Relaxed structures from a DFT study of interstitial B in Zn4SeS3 (P-43m)

They can include metastable forms and reference structures, such as a clean host or a free molecule. Learned potentials proposed many of the starting structures, and made any amorphous part.

A periodic cell (BS18Se6Zn24, charge +1), relaxed in r2SCAN with forces of up to 0.12 eV/Å left:
49
Lattice="-5.4591 -5.4591 5.4591 -5.4591 5.4591 5.4591 -5.4591 0 -10.9182" pbc="T T T"
Zn -9.402 -1.422 -6.918
Zn -6.871 1.361 -6.859
S -8.256 2.723 -5.567
S -8.141 -2.759 -5.457
Se -5.482 -0.07 -5.474
Se -10.721 -0.001 -5.473
Zn -9.502 -4.063 -4.064
Zn -4.133 1.358 -4.052
Zn -12.253 4.049 -4.065
Zn -6.836 -1.446 -4.021
Zn -12.06 -1.299 -3.97
Zn -9.422 1.396 -4.026
S -6.015 2.362 -3.012
S -13.532 0.015 -2.753
S -10.885 -2.794 -2.68
S -8.277 -0.159 -2.69
S -2.759 0.037 -2.698
S -10.876 2.691 -2.735
Zn -4.02 -1.425 -1.377
Zn -12.237 1.387 -1.351
Zn -9.529 4.003 -1.372
Zn -6.928 -4.039 -1.337
Zn -9.562 -1.489 -1.31
Zn -7.083 1.217 -1.29
Se -16.341 -0.002 -0.022
Se -5.398 0.042 -0.016
S -8.2 -2.722 0.124
Se -10.886 -0.046 0.11
S -8.251 2.651 0.11
Zn -12.519 -1.358 1.294
Zn -3.995 1.492 1.317
Zn -6.677 -1.47 1.373
Zn -6.935 4.08 1.415
Zn -9.511 1.304 1.57
S -2.696 0.039 2.626
S -5.375 2.822 2.633
S -5.293 -2.795 2.653
S -13.682 -0.002 2.773
S -10.909 2.69 2.813
S -7.851 -0.047 2.946
Zn -10.414 -1.714 3.719
Zn -6.713 -4.095 3.949
B -8.521 -1.413 3.988
Zn -6.557 1.525 4.135
S -7.858 -2.492 5.349
Se -10.992 -0.037 5.449
S -8.09 2.714 5.421
Zn -9.394 1.306 6.75
Zn -9.474 -1.328 9.444

A periodic cell (BS18Se6Zn24, charge -1), relaxed in r2SCAN with forces of up to 0.17 eV/Å left:
49
Lattice="-5.4591 -5.4591 5.4591 -5.4591 5.4591 5.4591 -5.4591 0 -10.9182" pbc="T T T"
S -8.118 -0.098 -8.059
Zn -6.794 1.437 -6.844
Zn -9.55 -1.406 -6.749
Se -5.426 0.006 -5.455
S -8.111 2.766 -5.458
S -8.176 -2.712 -5.411
Se -10.886 0.077 -5.423
Se -10.829 5.395 -5.447
Zn -6.857 -1.349 -4.06
Zn -9.467 1.45 -4.076
Zn -12.299 4.06 -4.065
Zn -9.522 -4.03 -4.046
S -2.665 -0.171 -2.899
S -5.459 -2.695 -2.766
S -10.882 -2.686 -2.717
S -8.155 0.049 -2.737
S -13.616 0.13 -2.691
S -10.872 2.768 -2.731
Zn -6.874 -3.994 -1.405
Zn -14.858 -1.38 -1.438
Zn -4.036 -1.384 -1.427
Zn -9.5 -1.347 -1.409
Zn -6.723 1.415 -1.445
Zn -12.292 1.481 -1.384
Zn -9.476 4.135 -1.447
S -3.167 1.687 -0.386
S -8.129 2.758 -0.147
S -8.263 -2.748 0.002
Se -5.597 -0.193 0.008
Se -10.904 0.049 -0.022
Zn -9.52 1.547 1.266
Zn -6.739 3.979 1.251
Zn -12.233 -1.384 1.424
Zn -9.526 -4.065 1.47
Zn -6.998 -1.459 1.452
Zn -4.137 1.052 1.565
S -8.116 0.272 2.556
S -13.61 0.049 2.696
S -5.327 2.732 2.671
S -5.494 -2.706 2.775
S -10.821 -2.629 2.76
Zn -6.724 -4.312 3.911
Zn -6.766 1.47 4.043
Zn -9.217 -1.026 4.086
B -8.135 -2.088 5.402
Se -10.918 0.115 5.428
S -8.161 2.757 5.445
Zn -6.943 -1.404 6.86
Zn -9.514 1.458 6.867

A periodic cell (BS18Se6Zn24, atomic moments summing to 0.6 μB), relaxed in r2SCAN with forces of up to 0.12 eV/Å left:
49
Lattice="-5.4591 -5.4591 5.4591 -5.4591 5.4591 5.4591 -5.4591 0 -10.9182" pbc="T T T"
Zn -6.668 -1.163 -9.274
S -8.171 0.1 -8.045
Zn -9.462 -1.499 -6.89
Zn -9.554 3.924 -6.81
Zn -6.822 1.45 -6.746
S -8.133 -2.792 -5.457
Se -10.829 -0.152 -5.448
Se -5.433 -0.032 -5.437
S -8.19 2.707 -5.37
Zn -6.834 -1.449 -4.067
Zn -9.517 1.32 -4.066
Zn -9.45 -4.079 -4.031
Zn -12.273 -1.481 -4.046
S -2.676 0.042 -2.804
S -10.872 -2.786 -2.698
S -8.17 -0.046 -2.739
S -10.918 2.672 -2.725
S -5.447 2.671 -2.747
S -13.601 -0.187 -2.626
Zn -4.252 -1.127 -1.63
Zn -9.489 -1.426 -1.405
Zn -12.31 1.315 -1.389
Zn -6.938 1.445 -1.431
Zn -9.525 4.031 -1.393
S -8.135 -2.766 -0.054
Se -10.894 -0.057 0.009
Se -16.297 0.003 0.012
Se -5.568 0.1 -0.015
S -8.231 2.712 0.018
S -3.033 -1.805 0.283
Zn -9.478 -4.042 1.343
Zn -6.753 -1.514 1.355
Zn -12.291 -1.423 1.432
Zn -9.47 1.308 1.411
Zn -4.061 1.381 1.421
Zn -6.847 3.964 1.426
S -8.157 -0.179 2.646
S -5.37 -2.852 2.69
S -10.877 2.676 2.728
S -13.619 -0.043 2.754
S -5.504 2.623 2.783
Zn -9.489 -1.484 4.042
Zn -6.812 -4.075 4.066
Zn -6.891 1.142 4.072
Zn -12.269 1.332 4.078
Se -10.921 -0.135 5.446
B -8.118 1.994 5.448
S -8.165 -2.792 5.468
Zn -9.422 1.115 6.874

A periodic cell (BS18Se6Zn24, charge +3), relaxed in HSE06 with forces of up to 0.14 eV/Å left:
49
Lattice="-5.4591 -5.4591 5.4591 -5.4591 5.4591 5.4591 -5.4591 0 -10.9182" pbc="T T T"
Zn -7.018 1.262 -6.803
S -8.201 -2.688 -5.523
S -8.269 2.731 -5.534
Se -5.584 -0.055 -5.392
Zn -9.574 -4.068 -4.398
Zn -9.562 1.444 -4.066
Zn -6.958 -1.456 -3.997
Zn -4.176 1.262 -3.977
S -5.429 -2.667 -2.752
S -8.202 0.07 -2.769
S -10.947 2.762 -2.771
S -2.741 -0.002 -2.748
S -5.467 2.725 -2.732
S -10.686 -2.916 -2.534
B -9.268 -3.745 -1.709
Zn -12.358 1.462 -1.479
Zn -4.026 -1.389 -1.391
Zn -9.587 -1.048 -1.394
Zn -6.916 1.446 -1.407
Zn -9.675 3.986 -1.305
S -8.444 -2.913 -0.296
Se -5.493 0.024 -0.086
S -8.212 2.77 -0.028
Se -11.018 0.14 0.068
Zn -12.073 -1.724 1.075
Zn -1.452 -1.385 1.396
Zn -4.124 1.423 1.36
Zn -9.481 1.472 1.407
Zn -6.899 4.052 1.404
Zn -6.589 -1.073 1.688
S -5.479 -2.738 2.728
S -8.235 0.04 2.75
S -2.796 0.015 2.667
S -5.501 2.72 2.695
S -13.894 0.301 2.926
Zn -6.905 -4.04 4.016
Zn -9.531 -1.403 4.032
Zn -4.075 -1.386 4.016
Zn -4.13 4.067 3.973
Zn -12.031 1.408 4.064
Zn -6.877 1.459 4.072
S -8.232 -2.752 5.423
Se -5.443 0.03 5.43
Se -5.556 5.418 5.374
Se -10.895 -0.049 5.497
S -8.204 2.743 5.464
Zn -7.194 -1.093 6.543
Zn -9.542 1.449 6.831
S -8.24 0.037 8.19

A periodic cell (BS18Se6Zn24, charge +2, net moment 1 μB), relaxed in HSE06 with forces of up to 0.12 eV/Å left:
49
Lattice="-5.4591 -5.4591 5.4591 -5.4591 5.4591 5.4591 -5.4591 0 -10.9182" pbc="T T T"
Zn -6.954 1.316 -6.825
S -8.212 -2.691 -5.539
S -8.268 2.741 -5.506
Se -5.588 -0.054 -5.393
Zn -9.554 -4.047 -4.334
Zn -9.569 1.454 -4.058
Zn -6.966 -1.462 -3.999
Zn -4.158 1.312 -4.033
S -5.423 -2.682 -2.751
S -8.206 0.078 -2.77
S -10.958 2.758 -2.753
S -2.758 0.004 -2.743
S -5.486 2.736 -2.724
S -10.738 -2.912 -2.54
B -9.104 -3.582 -1.868
Zn -12.356 1.447 -1.465
Zn -4.038 -1.39 -1.395
Zn -9.56 -1.118 -1.419
Zn -6.925 1.454 -1.407
Zn -9.64 4.041 -1.331
S -8.434 -2.911 -0.235
Se -5.496 0.033 -0.078
Se -0.082 -0.025 -0.057
Se -10.997 0.106 0.035
S -8.225 2.759 -0.011
Zn -12.144 -1.635 1.154
Zn -1.453 -1.389 1.404
Zn -9.501 1.449 1.4
Zn -4.12 1.41 1.383
Zn -6.913 4.061 1.402
Zn -6.664 -1.156 1.594
S -5.494 -2.748 2.711
S -8.235 0.016 2.735
S -2.789 0.013 2.688
S -5.51 2.723 2.701
S -13.889 0.247 2.923
Zn -6.908 -4.055 4.024
Zn -9.543 -1.404 4.044
Zn -4.089 -1.39 4.006
Zn -12.091 1.422 4.045
Zn -4.132 4.059 4.003
Zn -6.88 1.435 4.063
S -8.232 -2.753 5.439
Se -5.444 0.025 5.435
Se -10.914 -0.031 5.485
S -8.208 2.734 5.457
Zn -7.113 -1.164 6.609
Zn -9.537 1.425 6.833
S -8.232 0.01 8.194

A periodic cell (BS18Se6Zn24, charge +1), relaxed in HSE06:
49
Lattice="-5.4591 -5.4591 5.4591 -5.4591 5.4591 5.4591 -5.4591 0 -10.9182" pbc="T T T"
Zn -7.115 1.157 -6.637
S -8.095 -2.762 -5.529
Se -10.898 -0.055 -5.469
Se -5.409 -0.038 -5.487
Se -10.893 5.41 -5.475
S -8.276 2.688 -5.388
Zn -9.259 -4.254 -4.183
Zn -6.8 -1.462 -4.083
Zn -12.291 4.022 -4.076
Zn -9.573 1.344 -4
B -10.45 -3.129 -3.044
S -8.144 -0.036 -2.765
S -2.694 -0.05 -2.737
S -5.405 2.645 -2.747
S -10.907 2.713 -2.729
S -11.526 -2.202 -2.192
Zn -12.274 1.362 -1.451
Zn -4.025 -1.418 -1.394
Zn -6.822 1.374 -1.404
Zn -9.469 4.007 -1.429
Zn -9.272 -1.19 -1.154
S -8.144 -2.799 -0.004
Se -5.453 -0.045 -0.009
S -8.164 2.687 -0.012
Se -10.903 0.042 0.071
Zn -9.473 -4.122 1.403
Zn -12.237 -1.521 1.382
Zn -6.852 -1.416 1.405
Zn -4.083 1.355 1.394
Zn -6.838 4.023 1.377
Zn -9.475 1.427 1.453
S -5.491 -2.75 2.729
S -13.518 -0.142 2.716
S -2.757 -0.071 2.705
S -8.177 -0.031 2.734
S -5.461 2.678 2.708
S -10.894 2.72 2.751
Zn -4.062 -1.495 4.047
Zn -9.528 -1.433 4.024
Zn -12.272 1.341 4.025
Zn -4.1 3.999 4.034
Zn -6.833 -4.111 4.052
Zn -6.843 1.368 4.054
S -8.22 -2.797 5.426
Se -10.894 -0.037 5.45
S -8.166 2.702 5.453
Zn -7.161 -1.189 6.635
Zn -9.574 1.444 6.822
S -8.291 0.05 8.194

A periodic cell (BS18Se6Zn24, net moment 1 μB), relaxed in HSE06:
49
Lattice="-5.4591 -5.4591 5.4591 -5.4591 5.4591 5.4591 -5.4591 0 -10.9182" pbc="T T T"
Zn -9.524 -1.493 -6.849
Zn -6.925 1.27 -6.799
S -8.191 2.814 -5.574
S -8.22 -2.919 -5.541
Se -10.892 -0.07 -5.421
Se -5.543 -0.134 -5.384
Zn -9.724 1.677 -4.259
Zn -9.548 -4.166 -4.068
Zn -6.879 -1.756 -4.046
Zn -12.299 -1.503 -4.028
Zn -4.13 1.278 -4.008
S -7.896 0.886 -3.018
S -11.001 -2.927 -2.723
B -8.213 -0.777 -2.712
S -2.756 -0.053 -2.673
S -11.002 2.776 -2.714
Zn -9.499 -1.707 -1.42
Zn -4.077 -1.489 -1.416
Zn -12.276 1.277 -1.444
Zn -9.545 4.055 -1.376
Zn -6.655 1.677 -1.188
Se -10.833 -0.108 -0.082
Se -5.49 -0.069 -0.025
S -8.192 -2.918 0.084
S -8.215 2.765 0.082
Zn -6.879 -1.498 1.386
Zn -12.28 -1.405 1.365
Zn -1.478 -1.406 1.388
Zn -9.47 1.266 1.372
Zn -4.086 1.335 1.393
Zn -6.87 4.054 1.473
S -5.471 -2.793 2.731
S -10.801 -2.644 2.737
S -13.647 -0.075 2.724
S -2.799 -0.066 2.741
S -8.109 -0.048 2.729
S -5.465 2.674 2.724
S -10.846 2.535 2.755
Zn -6.873 -4.101 4.072
Zn -9.422 -1.375 4.095
Zn -12.318 1.294 4.086
Zn -6.826 1.346 4.082
S -8.196 2.672 5.449
Se -5.49 5.382 5.434
S -8.188 -2.789 5.478
Se -10.907 -0.073 5.494
Zn -9.525 1.368 6.847
S -8.169 -0.041 8.118
Zn -9.535 -1.376 9.419

A periodic cell (BS18Se6Zn24, charge -1), relaxed in HSE06:
49
Lattice="-5.4591 -5.4591 5.4591 -5.4591 5.4591 5.4591 -5.4591 0 -10.9182" pbc="T T T"
Zn -9.518 -1.501 -6.841
Zn -6.902 1.274 -6.785
S -8.233 -2.977 -5.601
S -8.201 2.822 -5.592
Se -5.553 -0.162 -5.383
Se -10.862 -0.063 -5.4
Zn -9.65 1.648 -4.169
Zn -9.543 -4.141 -4.051
Zn -6.952 -1.805 -4.02
Zn -12.267 -1.531 -4.034
Zn -4.157 1.287 -4.032
S -7.762 0.933 -3.125
B -8.175 -0.783 -2.776
S -10.985 -2.912 -2.699
S -2.769 -0.047 -2.674
S -11.014 2.766 -2.711
Zn -12.277 1.244 -1.464
Zn -9.477 -1.518 -1.444
Zn -4.1 -1.488 -1.423
Zn -9.558 4.046 -1.362
Zn -6.745 1.664 -1.233
Se -10.883 -0.095 -0.02
Se -5.508 -0.054 -0.036
S -8.221 -2.894 0.072
S -8.227 2.764 0.111
Zn -6.883 -1.516 1.364
Zn -12.303 -1.439 1.395
Zn -1.477 -1.41 1.395
Zn -9.46 1.247 1.399
Zn -4.094 1.327 1.387
Zn -6.879 4.055 1.48
S -5.472 -2.797 2.725
S -13.662 -0.08 2.736
S -8.074 -0.06 2.746
S -2.801 -0.063 2.743
S -5.465 2.677 2.727
S -10.781 -2.633 2.759
S -10.817 2.502 2.763
Zn -6.876 -4.107 4.067
Zn -9.42 -1.366 4.102
Zn -12.343 1.325 4.084
Zn -6.803 1.342 4.106
S -8.198 2.677 5.448
Se -5.492 5.386 5.442
S -8.186 -2.793 5.478
Se -10.923 -0.065 5.494
Zn -9.526 1.365 6.842
S -8.167 -0.065 8.081
Zn -9.532 -1.366 9.419

A periodic cell (BS18Se6Zn24, charge -2, net moment 1 μB), relaxed in HSE06 with forces of up to 0.10 eV/Å left:
49
Lattice="-5.4591 -5.4591 5.4591 -5.4591 5.4591 5.4591 -5.4591 0 -10.9182" pbc="T T T"
Zn -7.245 0.965 -6.469
Se -10.765 0.129 -5.598
S -8.203 -2.766 -5.365
Se -5.399 -0.05 -5.389
S -8.271 2.656 -5.109
Zn -12.131 -1.186 -4.17
Zn -12.193 3.998 -4.131
Zn -6.87 -1.432 -4.005
Zn -9.816 -3.938 -3.926
Zn -9.553 1.3 -3.807
B -10.896 -2.541 -2.925
S -2.689 -0.024 -2.802
S -8.087 -0.021 -2.603
S -10.928 2.717 -2.627
S -12.682 -2.831 -2.512
Zn -9.757 -1.442 -1.649
Zn -14.628 -1.486 -1.478
Zn -6.913 -4.038 -1.395
Zn -4.041 -1.354 -1.428
Zn -9.46 4.068 -1.416
Zn -12.358 1.424 -1.311
Zn -6.734 1.39 -1.347
Se -16.243 -0.104 -0.094
S -8.198 -2.65 -0.043
Se -10.923 -0.002 0.029
S -8.128 2.735 -0.006
Se -5.275 0.083 0.072
Zn -6.807 -1.354 1.305
Zn -9.446 -3.993 1.368
Zn -9.517 1.421 1.367
Zn -6.749 4.067 1.359
Zn -12.308 -1.375 1.477
Zn -3.637 1.508 1.504
S -5.302 2.768 2.647
S -5.516 -2.779 2.659
S -10.856 -2.72 2.731
S -2.769 -0.358 2.731
S -13.676 0.037 2.727
S -8.117 0.055 2.659
S -10.892 2.719 2.757
Zn -6.753 1.478 3.931
Zn -6.797 -4.158 4.048
Zn -9.438 -1.366 3.979
Zn -4.12 -1.622 4.092
S -8.065 -2.652 5.281
S -8.12 2.745 5.346
Se -10.866 0.031 5.385
Zn -9.497 1.495 6.768
S -8.147 0.2 8.081

A periodic cell (BS18Se6Zn24, charge +3), relaxed in DD-RSH-CAM:
49
Lattice="-5.4591 -5.4591 5.4591 -5.4591 5.4591 5.4591 -5.4591 0 -10.9182" pbc="T T T"
Zn -7.023 1.279 -6.815
S -8.194 -2.675 -5.528
S -8.27 2.747 -5.528
Se -5.598 -0.044 -5.404
Zn -9.574 -4.061 -4.402
Zn -9.568 1.446 -4.079
Zn -6.956 -1.452 -3.992
Zn -4.179 1.271 -3.982
S -5.422 -2.667 -2.752
S -2.737 0.009 -2.752
S -8.212 0.079 -2.775
S -10.938 2.771 -2.768
S -5.468 2.735 -2.729
S -10.679 -2.909 -2.531
B -9.271 -3.745 -1.702
Zn -12.348 1.466 -1.477
Zn -4.022 -1.381 -1.392
Zn -9.594 -1.038 -1.383
Zn -6.911 1.442 -1.412
Zn -9.669 4 -1.303
S -8.442 -2.907 -0.299
Se -5.5 0.012 -0.084
S -8.207 2.767 -0.033
Se -11.031 0.143 0.077
Zn -12.097 -1.694 1.101
Zn -1.452 -1.392 1.39
Zn -4.129 1.413 1.354
Zn -9.481 1.47 1.403
Zn -6.9 4.056 1.399
Zn -6.615 -1.095 1.662
S -5.484 -2.742 2.717
S -8.236 0.041 2.749
S -2.794 0.009 2.66
S -5.511 2.711 2.686
S -13.89 0.313 2.924
Zn -6.896 -4.046 4.02
Zn -9.526 -1.402 4.038
Zn -4.08 -1.389 4.008
Zn -4.136 4.06 3.967
Zn -12.025 1.406 4.07
Zn -6.87 1.445 4.079
S -8.227 -2.759 5.425
Se -5.445 0.005 5.436
Se -5.548 5.409 5.38
Se -10.889 -0.052 5.502
S -8.212 2.734 5.46
Zn -7.17 -1.121 6.567
Zn -9.534 1.435 6.841
S -8.225 0.027 8.204

A periodic cell (BS18Se6Zn24, charge +2, net moment 1 μB), relaxed in DD-RSH-CAM:
49
Lattice="-5.4591 -5.4591 5.4591 -5.4591 5.4591 5.4591 -5.4591 0 -10.9182" pbc="T T T"
Zn -6.956 1.321 -6.823
S -8.209 -2.683 -5.549
S -8.265 2.754 -5.502
Se -5.608 -0.056 -5.386
Zn -9.555 -4.042 -4.344
Zn -9.572 1.452 -4.071
Zn -6.98 -1.472 -3.982
Zn -4.171 1.317 -4.039
S -5.416 -2.68 -2.751
S -8.213 0.09 -2.768
S -10.948 2.765 -2.753
S -2.759 0.018 -2.749
S -5.487 2.75 -2.724
S -10.729 -2.904 -2.54
B -9.091 -3.565 -1.88
Zn -12.348 1.45 -1.467
Zn -4.03 -1.385 -1.396
Zn -9.57 -1.102 -1.406
Zn -6.916 1.454 -1.407
Zn -9.645 4.058 -1.326
S -8.433 -2.903 -0.243
Se -5.497 0.017 -0.079
Se -0.079 -0.032 -0.057
Se -11.006 0.117 0.05
S -8.224 2.763 -0.022
Zn -12.18 -1.591 1.191
Zn -1.452 -1.39 1.401
Zn -9.494 1.449 1.399
Zn -4.128 1.407 1.374
Zn -6.916 4.061 1.401
Zn -6.703 -1.198 1.545
S -5.498 -2.749 2.697
S -8.233 0.002 2.73
S -2.79 0.017 2.681
S -5.518 2.717 2.698
S -13.882 0.261 2.918
Zn -6.901 -4.057 4.024
Zn -4.095 -1.388 3.994
Zn -4.136 4.054 3.998
Zn -9.535 -1.408 4.054
Zn -12.08 1.42 4.053
Zn -6.883 1.42 4.066
S -8.219 -2.758 5.445
Se -5.449 0.006 5.435
Se -10.911 -0.04 5.493
S -8.211 2.729 5.46
Zn -7.065 -1.21 6.651
Zn -9.528 1.411 6.842
S -8.216 -0.002 8.2

A periodic cell (BS18Se6Zn24, charge +1), relaxed in DD-RSH-CAM:
49
Lattice="-5.4591 -5.4591 5.4591 -5.4591 5.4591 5.4591 -5.4591 0 -10.9182" pbc="T T T"
Zn -7.116 1.164 -6.643
S -8.091 -2.75 -5.532
Se -10.895 -0.061 -5.467
Se -5.409 -0.032 -5.495
Se -10.896 5.414 -5.469
S -8.281 2.694 -5.387
Zn -9.239 -4.264 -4.195
Zn -6.794 -1.456 -4.084
Zn -12.291 4.022 -4.075
Zn -9.576 1.345 -4
B -10.455 -3.12 -3.038
S -8.145 -0.036 -2.77
S -2.691 -0.053 -2.736
S -5.403 2.64 -2.748
S -10.908 2.716 -2.727
S -11.528 -2.192 -2.185
Zn -12.274 1.361 -1.451
Zn -4.023 -1.418 -1.39
Zn -6.823 1.371 -1.408
Zn -9.469 4.007 -1.426
Zn -9.283 -1.192 -1.159
S -8.148 -2.802 -0.008
Se -5.456 -0.047 -0.01
S -8.165 2.682 -0.013
Se -10.905 0.048 0.076
Zn -9.469 -4.127 1.402
Zn -12.233 -1.525 1.379
Zn -6.858 -1.419 1.4
Zn -4.085 1.355 1.392
Zn -6.837 4.021 1.374
Zn -9.473 1.429 1.459
S -5.496 -2.748 2.728
S -13.512 -0.147 2.723
S -2.759 -0.07 2.7
S -8.176 -0.034 2.737
S -5.461 2.678 2.709
S -10.895 2.723 2.754
Zn -4.063 -1.494 4.042
Zn -9.528 -1.437 4.025
Zn -12.27 1.34 4.026
Zn -4.102 4.002 4.037
Zn -6.834 -4.112 4.053
Zn -6.839 1.365 4.056
S -8.22 -2.8 5.426
Se -10.891 -0.039 5.451
S -8.162 2.699 5.453
Zn -7.158 -1.194 6.641
Zn -9.576 1.447 6.822
S -8.295 0.052 8.198

A periodic cell (BS18Se6Zn24, net moment 1 μB), relaxed in DD-RSH-CAM:
49
Lattice="-5.4591 -5.4591 5.4591 -5.4591 5.4591 5.4591 -5.4591 0 -10.9182" pbc="T T T"
Zn -9.525 -1.496 -6.846
Zn -6.933 1.266 -6.793
S -8.191 2.824 -5.579
S -8.22 -2.923 -5.543
Se -10.885 -0.076 -5.411
Se -5.542 -0.138 -5.388
Zn -9.724 1.685 -4.259
Zn -9.548 -4.164 -4.067
Zn -6.863 -1.757 -4.06
Zn -12.298 -1.508 -4.027
Zn -4.138 1.274 -4.002
S -7.879 0.887 -3.035
S -11.007 -2.935 -2.72
B -8.214 -0.765 -2.711
S -2.757 -0.048 -2.666
S -11.006 2.783 -2.711
Zn -9.514 -1.716 -1.406
Zn -4.078 -1.491 -1.417
Zn -12.273 1.275 -1.447
Zn -9.539 4.05 -1.379
Zn -6.655 1.684 -1.189
Se -10.835 -0.108 -0.083
Se -5.497 -0.073 -0.032
S -8.193 -2.925 0.089
S -8.219 2.768 0.088
Zn -6.881 -1.5 1.384
Zn -12.28 -1.408 1.366
Zn -1.482 -1.402 1.388
Zn -9.467 1.262 1.372
Zn -4.092 1.331 1.388
Zn -6.873 4.057 1.478
S -5.472 -2.791 2.73
S -10.795 -2.635 2.737
S -13.646 -0.075 2.721
S -2.807 -0.065 2.742
S -8.099 -0.043 2.73
S -5.467 2.67 2.723
S -10.842 2.529 2.757
Zn -6.87 -4.098 4.075
Zn -9.416 -1.367 4.098
Zn -12.32 1.294 4.085
Zn -6.818 1.343 4.09
S -8.194 2.671 5.447
Se -5.489 5.379 5.434
S -8.191 -2.791 5.48
Se -10.909 -0.073 5.495
Zn -9.528 1.371 6.845
S -8.166 -0.038 8.11
Zn -9.537 -1.37 9.409

A periodic cell (BS18Se6Zn24, charge -1), relaxed in DD-RSH-CAM:
49
Lattice="-5.4591 -5.4591 5.4591 -5.4591 5.4591 5.4591 -5.4591 0 -10.9182" pbc="T T T"
Zn -9.52 -1.5 -6.841
Zn -6.908 1.268 -6.774
S -8.236 -2.982 -5.608
S -8.204 2.832 -5.6
Se -5.55 -0.176 -5.389
Se -10.855 -0.068 -5.388
Zn -9.645 1.654 -4.169
Zn -9.542 -4.137 -4.048
Zn -6.935 -1.809 -4.035
Zn -12.261 -1.54 -4.03
Zn -4.17 1.281 -4.029
S -7.737 0.929 -3.15
B -8.174 -0.773 -2.777
S -10.985 -2.918 -2.686
S -2.771 -0.04 -2.671
S -11.017 2.767 -2.71
Zn -12.274 1.238 -1.468
Zn -6.891 -4.13 -1.38
Zn -9.49 -1.516 -1.43
Zn -4.101 -1.486 -1.425
Zn -9.551 4.034 -1.369
Zn -6.743 1.668 -1.237
Se -10.894 -0.094 -0.009
Se -5.514 -0.058 -0.041
S -8.231 -2.899 0.074
S -8.231 2.761 0.115
Zn -12.308 -1.454 1.403
Zn -6.887 -1.519 1.359
Zn -1.48 -1.407 1.396
Zn -9.455 1.238 1.4
Zn -4.1 1.327 1.384
Zn -6.883 4.058 1.482
S -5.474 -2.792 2.723
S -13.663 -0.082 2.734
S -2.806 -0.059 2.743
S -5.467 2.678 2.726
S -10.771 -2.626 2.764
S -8.061 -0.056 2.75
S -10.812 2.497 2.766
Zn -6.875 -4.102 4.068
Zn -9.413 -1.352 4.111
Zn -6.794 1.343 4.116
S -8.196 2.68 5.445
Se -5.492 5.386 5.445
S -8.188 -2.793 5.481
Se -10.93 -0.06 5.495
Zn -9.528 1.371 6.839
S -8.164 -0.063 8.07
Zn -9.536 -1.355 9.41

A periodic cell (BS18Se6Zn24, charge -2, net moment 1 μB), relaxed in DD-RSH-CAM with forces of up to 0.11 eV/Å left:
49
Lattice="-5.4591 -5.4591 5.4591 -5.4591 5.4591 5.4591 -5.4591 0 -10.9182" pbc="T T T"
Zn -7.27 0.955 -6.464
Se -10.755 0.135 -5.605
Se -5.4 -0.047 -5.393
S -8.211 -2.77 -5.348
S -8.278 2.652 -5.095
Zn -12.142 -1.18 -4.175
Zn -12.182 3.989 -4.137
Zn -6.864 -1.432 -4.002
Zn -9.82 -3.958 -3.926
Zn -9.56 1.284 -3.792
B -10.917 -2.554 -2.921
S -2.691 -0.021 -2.808
S -8.078 -0.028 -2.589
S -10.93 2.716 -2.617
S -12.7 -2.831 -2.51
Zn -9.761 -1.445 -1.643
Zn -14.61 -1.488 -1.478
Zn -6.919 -4.034 -1.399
Zn -4.04 -1.346 -1.427
Zn -9.459 4.07 -1.416
Zn -12.365 1.424 -1.305
Zn -6.726 1.392 -1.339
S -8.204 -2.636 -0.052
Se -16.232 -0.116 -0.106
Se -10.922 -0.002 0.029
S -8.126 2.738 -0.005
Se -5.258 0.098 0.084
Zn -6.807 -1.342 1.299
Zn -9.447 -3.989 1.362
Zn -9.516 1.426 1.366
Zn -6.744 4.069 1.36
Zn -12.305 -1.378 1.476
Zn -3.618 1.506 1.511
S -5.53 -2.781 2.65
S -5.29 2.776 2.641
S -10.853 -2.721 2.733
S -2.767 -0.38 2.728
S -13.677 0.039 2.721
S -8.115 0.063 2.657
S -10.888 2.72 2.763
Zn -6.743 1.485 3.922
Zn -6.796 -4.164 4.05
Zn -9.437 -1.359 3.977
Zn -4.131 -1.637 4.097
S -8.057 -2.645 5.279
S -8.115 2.748 5.337
Se -10.87 0.035 5.379
Zn -9.502 1.505 6.758
S -8.15 0.21 8.075

A periodic cell (BS18Se6Zn24, atomic moments summing to 0.7 μB), relaxed in r2SCAN:
49
Lattice="-5.4591 -5.4591 5.4591 -5.4591 5.4591 5.4591 -5.4591 0 -10.9182" pbc="T T T"
Zn -9.494 -1.493 -6.811
Zn -7.107 1.189 -6.659
S -8.021 -2.735 -5.514
Se -5.347 0.029 -5.509
Se -10.839 -5.395 -5.378
Se -10.883 -0.027 -5.429
S -8.273 2.707 -5.362
Zn -6.739 -1.384 -4.098
Zn -9.233 -4.052 -4.021
Zn -9.53 1.367 -3.962
Zn -12.247 4.074 -4.041
B -10.148 -2.764 -2.75
S -8.017 0.064 -2.766
S -2.666 -0.022 -2.731
S -10.876 2.74 -2.698
S -11.819 -2.45 -2.465
Zn -14.973 -1.357 -1.364
Zn -9.184 -1.434 -1.433
Zn -4.003 -1.399 -1.405
Zn -12.215 1.338 -1.419
Zn -6.763 1.454 -1.391
Zn -9.409 4.061 -1.448
Se -10.761 -0.066 -0.072
Se -5.419 -0.009 -0.012
S -8.119 2.743 -0.005
S -8.018 -2.761 0.065
Zn -12.192 -1.461 1.307
Zn -9.416 -4.062 1.398
Zn -6.798 -1.356 1.442
Zn -9.476 1.397 1.366
Zn -4.045 1.39 1.41
Zn -6.79 4.056 1.398
S -10.832 -2.751 2.68
S -13.448 -0.095 2.706
S -2.784 -0.088 2.73
S -8.143 0.032 2.732
S -10.849 2.735 2.713
S -5.458 -2.712 2.761
S -5.405 2.737 2.754
Zn -9.507 -1.383 3.989
Zn -12.231 1.383 4.04
Zn -6.803 -4.088 4.08
Zn -6.805 1.408 4.076
S -8.24 -2.764 5.378
Se -10.853 -0.007 5.456
S -8.131 2.754 5.466
Zn -7.165 -1.195 6.65
Zn -9.552 1.499 6.83
S -8.28 0.131 8.189
